Calculated properties

Compound	Symmetry	Case	Functional	Mean outward shift of the defect site's first shell of neighbours [Å]	Largest shift of a host atom [Å]
CeOsSi3	I4mm	neutral Si vacancy (VSi) (5-fold site), calculated in a cell of 25 atoms	r²SCAN	0.131	0.216
WRhPt14	P4/mmm	neutral Rh-on-Pt antisite defect (RhPt) (site 5 of 5), calculated in a cell of 32 atoms	r²SCAN	-0.018	0.045
GaAlAs2	P1	neutral Al vacancy (site 2 of 3), 24-atom cell	r²SCAN	-0.053	0.095
AgCuBiO4	Imma	neutral Bi-on-Cu antisite defect (BiCu), calculated in a cell of 28 atoms	r²SCAN	0.342	0.379